Computed values

Calculations on the F-La pair (F_O–La_Hf) in monoclinic HfO₂ in P2₁/c (charge -1, spin 1/2, on the O site with 3 Hf at a mean 2.08 Å, about C1 symmetry, nucleus: Hf with 7 O at 2.05 to 2.23 Å, 3.36 Å from the atom with the most spin) with DD-PBE0 on HSE06 geometries (remark: hardly checked against measurements for such a metal; this charge is never the stable one; the orbital term is left out, and may be large; the isotropic part lacks core polarization) yield an isotropic ¹⁷⁷Hf hyperfine coupling a of 18.2 MHz and an axial ¹⁷⁷Hf hyperfine coupling b (A∥ = a + 2b) of -0.93 MHz.